Computed values

[DFT (r2SCAN)] monoclinic Sr2CdWO6: r2SCAN-BTE phonon thermal conductivity at 300 K, maximised over all directions = 2.94 W m⁻¹ K⁻¹
[r2SCAN+rVV10] MgZnTeSe [R3m]: r2SCAN-BTE phonon thermal conductivity at 300 K, maximised over all directions = 15.03 W m⁻¹ K⁻¹